crystal	system	functional	remark	initial-state O 1s core-level binding energy shift relative to the O average in the defect-free film [eV]	initial-state ΔBE(O 1s) vs. the same atom without the defect [eV]
a-In–Ga–Zn–O with cation ratio In:Ga:Zn = 1:4:1	O atom (bonded to 3 Ga; 3.41 Å from the defect) at an O vacancy holding one H (charge -1; as H on metal; the missing O was bonded to 3 Ga; nearest metals Ga at 1.7 Å, Ga at 1.7 Å, Ga at 1.7 Å, Ga at 3.5 Å and Ga at 3.7 Å)	r²SCAN	not checked against measurements; a learned potential made the glass; metals trap two of the electrons, and in HSE06 such forms are almost never as stable as charge +1; without the cell's charged background, about 0.2 eV higher per unit of positive charge; with the core hole its sign may differ	-0.53	-0.13
amorphous In-Ga oxide (In:Ga = 1:5)	O atom (bonded to 3 Ga; 2.23 Å from the defect) at an O vacancy holding one H (charge -1; as H on metal; the missing O was bonded to 1 In and 2 Ga; nearest metals Ga at 1.6 Å, In at 1.7 Å, Ga at 2.2 Å, Ga at 3.3 Å and In at 3.4 Å)	r²SCAN	not checked against measurements; a learned potential made the glass; metals trap two of the electrons, and in HSE06 such forms are almost never as stable as charge +1; includes a lasting rearrangement of the glass; without the cell's charged background, about 0.2 eV higher per unit of positive charge; with the core hole its sign may differ	0.79	0.35
a-In–Ga–Zn–O with cation ratio In:Ga:Zn = 4:1:1	O atom (bonded to 4 In; 3.19 Å from the defect) at interstitial H (charge -1; as H on metal; nearest metals In at 1.8 Å, In at 3.1 Å, In at 3.4 Å, In at 3.5 Å and In at 3.5 Å)	r²SCAN	not checked against measurements; a learned potential made the glass; usually not the lowest form at this charge; without the cell's charged background, about 0.2 eV higher per unit of positive charge; with the core hole its sign may differ	0.21	-0.01
amorphous In-Ga-Zn oxide (In:Ga:Zn = 2:1:3)	O atom (bonded to 1 In, 2 Ga and 1 Zn; 2.96 Å from the defect) at an O vacancy holding one H (charge -1; as H on metal; the missing O was bonded to 3 In; nearest metals In at 2.1 Å, In at 2.6 Å, In at 2.6 Å, Ga at 2.6 Å and Ga at 3.1 Å)	r²SCAN	not checked against measurements; a learned potential made the glass; the structure isn't a minimum in HSE06; it may ionize in a larger cell; metals trap two of the electrons, and in HSE06 such forms are almost never as stable as charge +1; without the cell's charged background, about 0.2 eV higher per unit of positive charge; with the core hole its sign may differ	0.20	-0.10
amorphous In-Zn-O with In:Zn = 1:2	O atom (bonded to 1 In and 3 Zn; 3.50 Å from the defect) at an O vacancy (charge +2; the missing O was bonded to 5 Zn; nearest metals Zn at 2.0 Å, Zn at 2.1 Å, Zn at 2.1 Å, Zn at 2.5 Å and Zn at 2.5 Å)	r²SCAN	not checked against measurements; a learned potential made the glass; includes a lasting rearrangement of the glass; without the cell's charged background, about 0.2 eV higher per unit of positive charge; with the core hole its sign may differ	-0.93	-0.46
amorphous Ga-Zn oxide (Ga:Zn = 1:1)	O atom (of a hydroxyl; neighbours Zn at 1.99 Å (which has 4 O), Zn at 2.03 Å (4 O), Zn at 2.10 Å (4 O); H at 1.007 Å; 1.01 Å from the defect) at interstitial H (charge -1; as a hydroxyl; nearest metals Zn at 2.4 Å, Zn at 2.4 Å, Zn at 2.5 Å, Zn at 2.6 Å and Ga at 2.7 Å)	r²SCAN	not checked against measurements; a learned potential made the glass; metals trap two of the electrons; includes a lasting rearrangement of the glass; without the cell's charged background, about 0.2 eV higher per unit of positive charge; with the core hole its sign may differ	0.51	1.01
am-In2O3	O atom (bonded to 3 In; 3.15 Å from the defect) at an O vacancy with one H 2.5 Å away (charge -1; as H on metal; the missing O was bonded to 3 In; the metals nearest to the vacant site are In at 1.7 Å, In at 2.0 Å, In at 2.5 Å, In at 3.3 Å and In at 4.0 Å)	r²SCAN	not checked against measurements; a learned potential made the glass; it may ionize in a larger cell; metals trap two of the electrons, and in HSE06 such forms are almost never as stable as charge +1; without the cell's charged background, about 0.2 eV higher per unit of positive charge; with the core hole its sign may differ	-0.01	0.09
a-In–Ga–Zn–O with cation ratio In:Ga:Zn = 1:3:6	O atom (bonded to 1 Ga and 2 Zn; 3.30 Å from the defect) at an O vacancy (charge 0; the missing O was bonded to 1 Ga and 3 Zn; nearest metals Zn at 1.5 Å, Ga at 1.6 Å, Zn at 2.0 Å, Zn at 2.7 Å and Zn at 3.5 Å)	r²SCAN	not checked against measurements; a learned potential made the glass; with the core hole its sign may differ	-0.47	-0.52
amorphous In-Ga-O with In:Ga = 1:2	O atom (bonded to 1 In and 2 Ga; 3.98 Å from the defect) at an O vacancy with one H 3.4 Å away (charge +1; as H on metal; the missing O was bonded to 1 In and 3 Ga; the metals nearest to the vacant site are Ga at 1.8 Å, Ga at 2.0 Å, Ga at 2.2 Å, In at 2.7 Å and Ga at 3.3 Å)	r²SCAN	not checked against measurements; a learned potential made the glass; without the cell's charged background, about 0.2 eV higher per unit of positive charge; with the core hole its sign may differ	0.42	0.08
a-In–Ga–Zn–O with cation ratio In:Ga:Zn = 2:1:2	O atom (bonded to 1 In, 2 Ga and 1 Zn; 2.57 Å from the defect) at an O vacancy with one H 3.5 Å away (charge -1; as H on metal; the missing O was bonded to 2 In and 1 Zn; the metals nearest to the vacant site are In at 1.6 Å, Zn at 1.7 Å, Zn at 1.8 Å, In at 3.6 Å and Zn at 4.0 Å)	r²SCAN	not checked against measurements; a learned potential made the glass; metals trap two of the electrons, and in HSE06 such forms are almost never as stable as charge +1; without the cell's charged background, about 0.2 eV higher per unit of positive charge; with the core hole its sign may differ	0.70	0.15
amorphous Ga-Zn-O with Ga:Zn = 1:2	O atom (bonded to 4 Zn; 3.67 Å from the defect) at an O vacancy (charge +2; the missing O was bonded to 1 Ga and 2 Zn; nearest metals Zn at 2.4 Å, Ga at 2.4 Å, Zn at 3.0 Å, Zn at 3.2 Å and Zn at 3.5 Å)	r²SCAN	not checked against measurements; a learned potential made the glass; without the cell's charged background, about 0.2 eV higher per unit of positive charge; with the core hole its sign may differ	0.15	0.18
amorphous In-Ga-Zn oxide (In:Ga:Zn = 3:1:1)	O atom (bonded to 4 In; 3.02 Å from the defect) at an O vacancy (charge +2; the missing O was bonded to 1 In, 1 Ga and 1 Zn; nearest metals In at 2.1 Å, Ga at 2.1 Å, Zn at 2.4 Å, In at 3.2 Å and Ga at 3.3 Å)	r²SCAN	not checked against measurements; a learned potential made the glass; without the cell's charged background, about 0.2 eV higher per unit of positive charge; with the core hole its sign may differ	0.09	-0.11
amorphous In-Zn-O with In:Zn = 1:3	O atom (bonded to 3 In; 3.33 Å from the defect) at an O vacancy holding two H (charge 0; as two H on metals; the missing O was bonded to 3 In and 1 Zn; nearest metals In at 1.7 Å, Zn at 2.3 Å, In at 2.4 Å, In at 2.7 Å and In at 3.6 Å)	r²SCAN	not checked against measurements; a learned potential made the glass; with the core hole its sign may differ	-0.46	0.06
amorphous Ga-Zn-O with Ga:Zn = 2:1	O atom (bonded to 2 Ga and 1 Zn; 3.51 Å from the defect) at an O vacancy (charge +2; the missing O was bonded to 3 Ga; nearest metals Ga at 2.5 Å, Ga at 3.3 Å, Zn at 3.3 Å, Zn at 3.4 Å and Ga at 3.5 Å)	r²SCAN	not checked against measurements; a learned potential made the glass; includes a lasting rearrangement of the glass; without the cell's charged background, about 0.2 eV higher per unit of positive charge; with the core hole its sign may differ	0.39	0.14
a-In–Ga–Zn–O with cation ratio In:Ga:Zn = 10:1:1	O atom (bonded to 2 In and 1 Ga; 3.32 Å from the defect) at an O vacancy (charge +2; the missing O was bonded to 2 In and 1 Zn; nearest metals Zn at 1.9 Å, In at 2.2 Å, In at 2.3 Å, In at 3.2 Å and In at 3.5 Å)	r²SCAN	not checked against measurements; a learned potential made the glass; without the cell's charged background, about 0.2 eV higher per unit of positive charge; with the core hole its sign may differ	0.10	0.16
amorphous In-Ga-Zn oxide (In:Ga:Zn = 2:3:1)	O atom (bonded to 1 In, 1 Ga and 1 Zn; 3.49 Å from the defect) at an O vacancy holding two H (charge 0; as two H on metals; the missing O was bonded to 1 In and 2 Ga; nearest metals Ga at 2.0 Å, In at 2.1 Å, Ga at 2.5 Å, In at 3.0 Å and Ga at 3.4 Å)	r²SCAN	not checked against measurements; a learned potential made the glass; with the core hole its sign may differ	-0.47	-0.03
low-density a-InGaZnO4 model with ρ = 5.24 g·cm⁻³	O atom (bonded to 2 In, 1 Ga and 1 Zn; 3.82 Å from the defect) at an O vacancy (charge +2; the missing O was bonded to 1 In, 1 Ga and 1 Zn; nearest metals Zn at 1.8 Å, In at 2.3 Å, Ga at 2.5 Å, Ga at 3.5 Å and In at 4.0 Å)	r²SCAN	not checked against measurements; a learned potential made the glass; includes a lasting rearrangement of the glass; without the cell's charged background, about 0.2 eV higher per unit of positive charge; with the core hole its sign may differ	0.12	-0.15
a-In–Ga–Zn–O with cation ratio In:Ga:Zn = 1:3:2	O atom (bonded to 1 In, 2 Ga and 1 Zn; to 1 In, 1 Ga and 1 Zn without the defect; 3.64 Å from the defect) at an O vacancy (charge 0; the missing O was bonded to 2 Ga and 2 Zn; nearest metals Zn at 1.5 Å, Ga at 1.5 Å, Zn at 2.3 Å, Ga at 2.3 Å and Ga at 3.5 Å)	r²SCAN	not checked against measurements; a learned potential made the glass; with the core hole its sign may differ	0.07	0.19
am-Ga2O3	O atom (bonded to 3 Ga; to 4 Ga without the defect; 2.45 Å from the defect) at an O vacancy with one H 2.4 Å away (charge -1; as H on metal; the missing O was bonded to 4 Ga; the metals nearest to the vacant site are Ga at 1.2 Å, Ga at 1.5 Å, Ga at 3.2 Å, Ga at 3.4 Å and Ga at 3.4 Å)	r²SCAN	not checked against measurements; a learned potential made the glass; metals trap two of the electrons; without the cell's charged background, about 0.2 eV higher per unit of positive charge; with the core hole its sign may differ	-0.52	-0.58
amorphous In-Ga-O with In:Ga = 1:1	O atom (bonded to 3 Ga; 3.95 Å from the defect) at an O vacancy (charge 0; the missing O was bonded to 3 Ga; nearest metals Ga at 1.4 Å, Ga at 1.9 Å, Ga at 2.3 Å, In at 3.4 Å and Ga at 3.7 Å)	r²SCAN	not checked against measurements; a learned potential made the glass; with the core hole its sign may differ	0.20	0.08
amorphous Ga-Zn-O with Ga:Zn = 5:1	O atom (bonded to 3 Ga; 2.84 Å from the defect) at interstitial H (charge -1; as H on metal; nearest metals Ga at 1.6 Å, Zn at 2.2 Å, Zn at 2.8 Å, Ga at 2.9 Å and Ga at 3.0 Å)	r²SCAN	not checked against measurements; a learned potential made the glass; usually not the lowest form at this charge; without the cell's charged background, about 0.2 eV higher per unit of positive charge; with the core hole its sign may differ	0.36	0.02
a-In–Ga–Zn–O with cation ratio In:Ga:Zn = 3:2:1	O atom (bonded to 3 In; 3.10 Å from the defect) at an O vacancy with one H 2.8 Å away (charge -1; as H on metal; the missing O was bonded to 4 In; the metals nearest to the vacant site are In at 1.7 Å, In at 2.0 Å, In at 2.2 Å, In at 2.4 Å and Ga at 3.4 Å)	r²SCAN	not checked against measurements; a learned potential made the glass; it may ionize in a larger cell; metals trap two of the electrons, and in HSE06 such forms are almost never as stable as charge +1; without the cell's charged background, about 0.2 eV higher per unit of positive charge; with the core hole its sign may differ	-0.54	-0.13
amorphous In-Zn-O with In:Zn = 2:1	O atom (of a hydroxyl; neighbours Zn at 1.93 Å (which has 4 O), Zn at 2.19 Å (5 O), In at 2.44 Å (6 O); H at 0.986 Å; 0.99 Å from the defect) at interstitial H (charge -1; as a hydroxyl; nearest metals Zn at 2.5 Å, Zn at 2.6 Å, In at 2.7 Å, In at 2.8 Å and In at 2.9 Å)	r²SCAN	not checked against measurements; a learned potential made the glass; metals trap two of the electrons, and in HSE06 such forms are almost never as stable as charge +1; includes a lasting rearrangement of the glass; without the cell's charged background, about 0.2 eV higher per unit of positive charge; with the core hole its sign may differ	-0.22	-0.95
amorphous In-Ga-Zn oxide (In:Ga:Zn = 1:1:2)	O atom (bonded to 1 In, 1 Ga and 2 Zn; 3.19 Å from the defect) at an O vacancy holding one H (charge -1; as H on metal; the missing O was bonded to 2 Ga and 1 Zn; nearest metals Ga at 1.5 Å, Ga at 1.7 Å, Zn at 2.1 Å, Zn at 3.2 Å and Zn at 3.4 Å)	r²SCAN	not checked against measurements; a learned potential made the glass; metals trap two of the electrons, and in HSE06 such forms are almost never as stable as charge +1; without the cell's charged background, about 0.2 eV higher per unit of positive charge; with the core hole its sign may differ	-0.10	-0.33